Simulation summary

Formula & Space group & Case & Method & Remark & Result \\
\hline
Zn2HgSSe2 & Pm & neutral Zn vacancy defect (site 1 of 4), supercell size: 24 atoms, reference: pure elements & SevenNet-0 (machine-learned potential) & - & defect formation enthalpy ΔH_f 2.38 eV \\
Co5Zr4Sc & P4/mmm & (1 1 0) slab, 8.9-Å-thick slab & r2SCAN & - & E_surf 1.99 J m-2 \\
SnAuCu & I4/mmm & (1 0 0) slab, 6.1-Å-thick slab & HSE06 & doubtful: the k-mesh, or the interpolation on it, may be too coarse & work function 4.52 eV \\
MnP-type PtSi & - & (1 1 0) slab, 6.1-Å-thick slab & PBEsol & - & E_surf 1.69 J m-2 \\
Zr2Hf2S5Te3 & Pm & sheet, 1 ML & rev-vdW-DF2 & - & density of states within about 0.2 eV of the Fermi energy 0.101 states/eV per atom \\
LaRhAsF & P4/nmm & - & PET-MAD-S 1.6 (machine-learned potential) & - & C44 56.43 GPa; ν_H 0.316; longitudinal acoustic velocity (polycrystalline average) 4.481 km/s; v_t (polycrystal) 2.324 km/s; Θ_D (elastic) 297.3 K \\
Y3LaCa4Te7S & C2/m & middle impurity pair & r²SCAN+SOC & - & density of states within about 0.4 eV of the Fermi energy 0.437 states/eV per atom \\
ZnCd6Te7 & R3m & neutral Cd on the Te site (site 7 of 7), periodic cell with 42 atoms & mBEEF & - & calculated widest DOS gap near the Fermi level E_F 0.919 eV; calculated occupied-unoccupied gap 0.026 eV \\